Calculated properties

Calculations on SiH3F adsorbed on Si-terminated C54-TiSi2(111) with detailed balance with unit sticking on optB88-vdW//rev-vdW-DF2 (remark: the same calculation in rev-vdW-DF2 missed its lab check on binding energies; some starts fell apart, so it may be short-lived) yield a log10 of the desorption rate constant in s⁻¹ (200 °C) of 11.9, a log10 of the desorption rate constant in s⁻¹ (300 °C) of 12.5 and a log10 of the desorption rate constant in s⁻¹ (400 °C) of 12.9. With scalar-relativistic CCSD(T), we obtain for an isolated neutral Mg–Y atom pair (lowest-lying state found, measured from the free-atom dissociation limit) (remark: not checked against measurements) an interaction energy (0.6 Å apart) of 551.4 eV, an interaction energy (0.7 Å apart) of 326.5 eV, an interaction energy (0.8 Å apart) of 207.7 eV, an interaction energy (0.9 Å apart) of 140.5 eV, an interaction energy (1 Å apart) of 98.71 eV and an interaction energy (1.1 Å apart) of 69.81 eV. With rev-vdW-DF2 on r²SCAN+rVV10 geometries, we obtain for the reaction Si-O + H2 → Si-H + H-O of one molecule with one Si-O bond in organosilicate glass (SiCOH) with one methyl group to three Si (modelled as Si30C10O55H30) (at one 1.6 Å bond picked as typical, with the attacked Si bonded to 4 O, and the leaving O to 2 Si at an angle of 164° to the bond) (remark: the same calculation in r2SCAN+rVV10 missed its lab check on reaction energies; the glass is a bond-switching model) a reaction energy (from the free gas and the empty glass, negative if favourable) of 1.23 eV. With RPBE//rev-vdW-DF2, we obtain for the loss of one H atom from adsorbed CH3C(CH)CHC(CH3)CH2O to the Ru(0001) surface, leaving CH3C(C)CHC(CH3)CH2O* and H* (remark: not checked against measurements) a reaction energy (each species adsorbed separately) of -0.38 eV. With HSE06 ΔSCF on r²SCAN+rVV10 geometries, we obtain for a surface Al atom (bonded to 3 O, and to C of the adsorbate; 0.3 Å above the adsorbate-free surface's top heavy atom) beside intact adsorbed benzene on bare α-Al2O3(0001) (coverage 0.73 per nm²) (remark: its calibration, in a metal, may not carry over) a core-level Al 2p3/2 binding energy (from the vacuum level of the adsorbate-free surface, calibrated to one measured line) of 78.49 eV. Calculations on an O atom (bonded to 2 In and 2 Zn; 3.77 Å from the defect) at interstitial H (charge +1; as a hydroxyl; nearest metals In at 2.6 Å, In at 2.6 Å, In at 2.7 Å, Ga at 2.8 Å and Ga at 2.9 Å) in amorphous phase of In-Ga-Zn-O with 3:1:2 cation stoichiometry with LAK on r²SCAN geometries (remark: such values missed their lab check; a learned potential made the glass) yield a quadrupole coupling C_Q of ¹⁷O of -2.24 MHz. Calculations on HfO2:Al (Pca2₁, 6.25% cation-site substitution, 1.56% of O sites vacant for charge balance) ((001) layer under equibiaxial strain of -2%, one Hf30Al2O63 special quasi-random cell, domain-wall-free switching through Pbcm with oxygen displaced across the cation layers) with GGA-PBEsol (remark: the same calculation in r2SCAN+rVV10 missed its lab check; real films switch at far lower fields) yield an intrinsic coercive field from the path's steepest slope (forward) of 17.8 MV/cm and an intrinsic coercive field from the path's steepest slope (backward) of 14.9 MV/cm. With GGA-PBEsol, we obtain for the 180-degree domain wall lying in (010) in ferroelectric Pca21 HfO2 (with the tetragonal pattern reversed and the polar layers shifted by half a cell, at +2% biaxial strain across the polar axis) (remark: not checked against measurements; the cell's two walls differ) a wall energy of 351 mJ/m². With LC-ωPBE-D3(BJ)/SMD//B3LYP-D4, we obtain for Si–N bond cleavage in Si(OH)3-NHCH3 (a cluster model of SiCN) by F⁻ in aqueous solution (3 additional explicit water molecules, 1 M etchant, associative mechanism) (remark: this method missed its lab check) a Gibbs energy of the third intermediate relative to the separated reactants (adduct, 25 °C) of 5.9 kJ/mol, a Gibbs energy of the fourth transition state relative to the separated reactants (Si-N breaks, 25 °C) of 21.9 kJ/mol and a Gibbs energy of the product complex relative to the separated reactants (25 °C) of 3.3 kJ/mol. With rev-vdW-DF2, we obtain for the band of the wag of CH2 bonded to C and N (3 modes per cell) at the reacting site after the step Si-H* + Hf(NEtMe)4 → Si-Hf(NEtMe)3* + HNEtMe on H-terminated Si(111) (one H per surface Si atom) (slab model with a cell area of 1.2 nm²) (remark: not checked against measurements; the product may have lower forms) an infrared intensity (per cell, field normal to the surface) of 2.6 km/mol. Calculations on WCl6 adsorbed on bare Ir(111) (coverage 0.98 per nm², intact) with rev-vdW-DF2 (remark: the same calculation in r2SCAN+rVV10 missed its lab check; at best metastable, as a reacted form is lower in r2SCAN+rVV10) yield an adsorption energy (negative if bound) of -2.59 eV. With LDA on PBEsol geometries, we obtain for a random distribution of interstitial hydrogen in aluminium [Fm-3m, no. 225] (2.9 for every 100 atomic sites of the perfect crystal) a density of states at the Fermi level of 0.40 states/(eV atom). With ωB97M-V//ωB97X-D3(BJ), we obtain for the reaction BClBr(g) + e⁻ → BCl⁺(g) + Br⁻(g) + e⁻ (remark: not checked against measurements) a thermochemical threshold energy at 0 K of 9.22 eV. Calculations on the gas-phase reaction GeH2Br⁻ → GeHBr + H⁻ with ωB97M-V//ωB97X-D3(BJ) (remark: not checked against measurements) yield a dissociation energy at 0 K of 3.52 eV. With PBE0-D3(BJ)//ωB97X-D3(BJ), we obtain for the gas-phase DEA reaction SiO(OH)2 + e⁻ → Si(OH)2 + O⁻ (remark: not checked against measurements) a thermochemical threshold energy at 0 K of 4.24 eV. With HISS, we obtain for interstitial H near the interface of amorphous SiO2 on amorphous InGaZnO4 (0.6 Å into the amorphous SiO2 from interface 2, bonded to 1 O at charge +1, bonded to 1 In + 1 Zn at charge -1) (remark: one site in one model; one charge is only metastable; includes a wider rearrangement of the stack; its depth differs with its charge; the same calculation in HSE06 missed its lab check) a transition level above valence band of amorphous InGaZnO4 (+1/-1) of 4.14 eV. Calculations on the reaction C5HF6O2* + H2O → Hhfac + OH* at a full inhibitor layer of hexafluoroacetylacetone (enol) (bound by Hhfac + NH2* → C5HO2F6* + NH3; 1.7 per nm²) on amorphous Si3N4 with 4.3 NH2 and 4.3 NH per nm² (1.16 nm² cell) with HSE06-D3(BJ)//r²SCAN+rVV10 (remark: r2SCAN+rVV10 missed its lab check on layers' densities and losses; its edge-sharing tetrahedra may be unusually reactive; one patch of a glass that a learned potential made; the slab has a lower form) yield an activation barrier (from the adsorbed state) of 1.18 eV, a transition-state energy (relative to the separated reactants) of 0.89 eV, a reaction energy (from the separated reactants to the adsorbed products) of -0.61 eV, a reaction energy (from the separated reactants to the separated products) of 0.17 eV and a desorption energy of the gaseous product of 0.78 eV. Calculations on an isolated neutral Co–Se atom pair (lowest-lying state found, measured from the free-atom dissociation limit) with scalar-relativistic ωB97M-V (remark: not checked against measurements) yield an interaction energy (0.25 Å apart) of 9478.7 eV, an interaction energy (0.3 Å apart) of 6224.6 eV, an interaction energy (0.35 Å apart) of 4190.3 eV, an interaction energy (0.4 Å apart) of 2838.1 eV, an interaction energy (0.45 Å apart) of 1993.7 eV and an interaction energy (0.5 Å apart) of 1450.0 eV. Calculations on an O atom (bonded to 3 In and 1 Zn at 2.10 to 2.19 Å) in amorphous In-Ga-Zn oxide (In:Ga:Zn = 2:2:1) (defect-free, quenched sample 8) with LAK on r²SCAN geometries (remark: such values missed their lab check; a learned potential made the glass) yield a quadrupole coupling C_Q of ¹⁷O of 1.33 MHz. Calculations on the reaction [C2H3O2]* + HfCl4 → Cl* + [C2H3O2]HfCl3 at a full inhibitor layer of acetic acid (bound by AcOH + OH* → C2H3O2* + H2O; 3.4 per nm²) on amorphous SiO2 film surface with an areal OH density of 4.1/nm² (1.45 nm² periodic slab model) with ωB97M-V//r²SCAN+rVV10 (remark: not checked against measurements; one patch of a glass that a learned potential made; the separated products may be too high; the slab has a lower form) yield a reaction energy (from the separated reactants to the separated products) of 0.10 eV. With r²SCAN, we obtain for a Zn atom (bonded to 4 O; to 3 O without the defect; 3.89 Å from the defect) at an O vacancy holding two H (charge +2; as one H on metal and a hydroxyl; the missing O was bonded to 2 In and 2 Zn; nearest metals Zn at 1.8 Å, Zn at 2.3 Å, In at 2.5 Å, In at 2.6 Å and Zn at 2.8 Å) in a-InZnO (In:Zn = 1:3) (remark: not checked against measurements; a learned potential made the glass; without the cell's charged background, about 0.2 eV higher per unit of positive charge; with the core hole its sign may differ) an initial-state Zn 1s binding-energy shift (relative to its element's mean in the defect-free film) of 0.60 eV and an initial-state Zn 1s binding-energy shift (relative to the same atom without the defect) of -0.04 eV. Calculations on an N vacancy near the interface of Al2SiO5 on GaN(0001) (1.5 Å into the GaN from interface 1, the Ga face, (0001), of GaN against Al2SiO5, total charge +2, reaction: H in the N vacancy → the vacancy + H on a nearby anion) with HISS + transition-state theory with a kT/h prefactor (remark: one path at one site in one model; not checked against measurements) yield a log10 of the zero-point-corrected forward rate per second (at 125 °C) of -17.3, a log10 of the zero-point-corrected forward rate per second (at 400 °C) of -4.8, a log10 of the zero-point-corrected reverse rate per second (at 125 °C) of -3.3 and a log10 of the zero-point-corrected reverse rate per second (at 400 °C) of 3.5. Calculations on a Cl atom (in Cl2Ga; bonded to Ga) of reacted GaCl3 (split into Cl2Ga (on Ni and Si) and Cl (on Si)) on bare NiSi (010) substrate (Pnma axes, b < a, c) (surface coverage 0.89 nm⁻²) with r²SCAN ΔSCF on r²SCAN+rVV10 geometries (remark: its lab check passed, but had no case like this; the thin slab distorts; the surface is metastable, as it has a lower form; other products may be lower) yield a core-level Cl 2p3/2 binding energy (from the Fermi level, calibrated to one measured line) of 197.79 eV. With B3LYP-D4/C-PCM with 12 explicit outer waters, we obtain for the neutral complex [MoOF(OH)2(H2O)2] in water (spin-1/2 octahedral complex) a mean bond length from Mo to F of 1.987 Å, a mean bond length from Mo to oxo of 1.685 Å, a mean bond length from Mo to hydroxide of 1.958 Å, a mean bond length from Mo to water of 2.271 Å, a number of hydrogen bonds donated to the outer waters of 6 and a number of hydrogen bonds accepted from the outer waters of 4. Calculations on the gas-phase reaction [ZnI2]2 → 2 ZnI2 with ωB97M(2)//PBE0-D3(BJ) (remark: not checked against measurements) yield a dissociation enthalpy at 298 K of 77.3 kJ/mol. Calculations on arsenic replacing nitrogen (As_{N}) in wurtzite gallium mononitride (charge +1, spin 1/2, about C1 symmetry, nucleus: Ga with 3 N at 1.92 to 1.93 Å and 1 As at 2.29 Å, 2.29 Å from the atom with the most spin) with DD-PBE0 on HSE06 geometries yield a quadrupole coupling eQVzz/h of ⁶⁹Ga of 17.9 MHz and a net spin on the atom (in its Voronoi cell) of -0.001 electrons. With B2GP-PLYP-D3(BJ)//ωB97X-D3(BJ), we obtain for gaseous AlF3(OMe2) (name: (dimethyl ether)trifluoroaluminium) (remark: not checked against measurements; the ion is at best metastable; a dipole-bound anion wouldn't show in this basis) an adiabatic electron affinity (the anion is in loosely held pieces) of -0.39 eV. Calculations on (cyclopentadienyl)tris(dimethylamido)hafnium adsorbed on a full inhibitor layer of HCOOH (bound by HCOOH → CHO2* + ½ H2; 6.7 per nm²), less one molecule per cell, on bare (111) face of copper (A = 1.48 nm², P = 10 Pa) with transition-state theory on rev-vdW-DF2//r²SCAN+rVV10 (remark: not checked against measurements; the inhibitors move aside, over an unknown barrier; with estimated vibrations) yield a log10 of the equilibrium fractional coverage by the intact molecule, ignoring reactions (250 °C) of -7.2. With PW6B95-D3(BJ)//ωB97X-D3(BJ), we obtain for the bimolecular gas-phase abstraction step SiH3 + MoCl5 → SiH3Cl + MoCl4 (remark: the same calculation in ωB97M-V missed its lab check on transition metals' reaction enthalpies) a reaction enthalpy at 298 K of -274.6 kJ/mol. Calculations on a free-standing (-111) film of 5 cation layers cut from monoclinic (P21/c) ZrO2 (with 1 × (O replaced by 2 Cl) on each face per 44 Å² cell) with r²SCAN on r²SCAN+rVV10 geometries (remark: not checked against measurements) yield a surface energy (mean of both faces, relative to the crystal and free HCl and H2O at 0 K) of 0.43 J/m2, an energy relative to the bulk monoclinic (P21/c) phase and free HCl and H2O at 0 K of 118.2 meV per cation, an energy change from the bare film (per O replaced by 2 Cl, taking up HCl and giving off H2O, negative if favorable) of -1.976 eV and a magnitude of the difference between its faces' vacuum levels of 0.00 eV. With scalar-relativistic Hartree-Fock, we obtain for an isolated neutral H–Ne atom pair (lowest-lying state found, measured from the free-atom dissociation limit) (remark: not checked against measurements) an interaction energy (0.6 Å apart) of 13.94 eV, an interaction energy (0.7 Å apart) of 8.885 eV, an interaction energy (0.8 Å apart) of 6.416 eV, an interaction energy (0.9 Å apart) of 4.974 eV, an interaction energy (1 Å apart) of 3.904 eV and an interaction energy (1.1 Å apart) of 3.025 eV. Calculations on an O atom (neighbours In at 2.01 Å (which has 5 O), In at 2.12 Å (5 O), In at 2.12 Å (6 O)) in a-InZnO (In:Zn = 1:1) (defect-free, melt-quenched sample 4, broadened by 1 eV, energy scale aligned to the experimental peak of ZnO) with LAK with a full core hole on r²SCAN geometries (remark: not checked against measurements; a learned potential made the glass) yield a peak cross-section of the O K-edge absorption (1st of 3 peaks) of 1.05 Mb, a peak cross-section of the O K-edge absorption (2nd of 3 peaks) of 0.63 Mb and a peak cross-section of the O K-edge absorption (3rd of 3 peaks) of 0.52 Mb.